{"formula": "TaNb5AsP5", "sg": "Cm", "case": "shear strain of +1.5% between the [001] and [010] directions", "xc": "PET-MAD-S 1.6 (machine-learned potential)", "energy difference ΔE with respect to the unstrained lattice [meV/atom]": 1.766, "shear stress [GPa]": 2.330}
{"formula": "tetragonal SrZrO3", "case": "(001) in-plane biaxial strain of -1.2%", "xc": "CHGNet 0.3.0+D3(BJ) (machine-learned potential)", "energy difference ΔE with respect to the unstrained lattice [meV/atom]": 3.516, "mean biaxial stress (tension positive) [GPa]": -3.371}
{"formula": "TiMoN2O2", "sg": "C2/m", "case": "(010) in-plane biaxial strain of +1%", "xc": "PET-OMat-S (machine-learned potential)", "energy difference ΔE with respect to the unstrained lattice [meV/atom]": 2.094, "mean biaxial stress (tension positive) [GPa]": 2.492}
{"formula": "columbite TiO2", "case": "(010) in-plane biaxial strain of -2.4%", "xc": "GFN1-xTB (tight binding)", "energy difference ΔE with respect to the unstrained lattice [meV/atom]": 9.813, "mean biaxial stress (tension positive) [GPa]": -7.340}
{"formula": "WSiGe", "sg": "P3212", "case": "ε = +1.5% along [0001], all other strain components zero", "xc": "MACE-MPA-0 (machine-learned potential)", "energy difference ΔE with respect to the unstrained lattice [meV/atom]": 3.603, "axial stress under uniaxial loading (tensile positive) [GPa]": 5.233}
{"formula": "Cu3Ti-type Cu3Sn", "case": "(001) in-plane biaxial strain of +2.4%", "xc": "PBEsol", "remark": "doubtful", "energy difference ΔE with respect to the unstrained lattice [meV/atom]": 6.720}
{"formula": "CuAl2-type Zr2Fe", "case": "shear strain of +1.12% between the [001] and [110] directions", "xc": "PET-OMat-S (machine-learned potential)", "energy difference ΔE with respect to the unstrained lattice [meV/atom]": 0.151, "shear stress [GPa]": 0.208}
{"formula": "Ba4CaZr5O15", "sg": "Cmmm", "case": "+2% axial strain in the [001] direction", "xc": "rigid-ion Morse (force field)", "energy difference ΔE with respect to the unstrained lattice [meV/atom]": 5.956, "axial stress under uniaxial loading (tensile positive) [GPa]": 6.307}
{"formula": "zinc-blende SiGe", "sg": "F-43m", "case": "+3.6% biaxial strain in the (110) plane", "xc": "PET-MAD-S 1.6 (machine-learned potential)", "energy difference ΔE with respect to the unstrained lattice [meV/atom]": 28.64, "mean biaxial stress (tension positive) [GPa]": 5.639}
{"formula": "Mg2ZnO3", "sg": "P-3m1", "case": "-2.4% axial strain in the [0001] direction", "xc": "PBE", "energy difference ΔE with respect to the unstrained lattice [meV/atom]": 5.127, "axial stress under uniaxial loading (tensile positive) [GPa]": -6.761}
{"formula": "1T-SnS2", "case": "(0001)-plane biaxial strain: +1%, cell clamped out of plane", "xc": "vdW-DF-cx", "energy difference ΔE with respect to the unstrained lattice [meV/atom]": 2.180, "mean biaxial stress (tension positive) [GPa]": 1.464}
{"formula": "Fe3PtNi8", "sg": "Pmmm", "case": "+1.5% biaxial strain in the (001) plane", "xc": "MACE-MPA-0 (machine-learned potential)", "energy difference ΔE with respect to the unstrained lattice [meV/atom]": 4.443, "mean biaxial stress (tension positive) [GPa]": 3.920}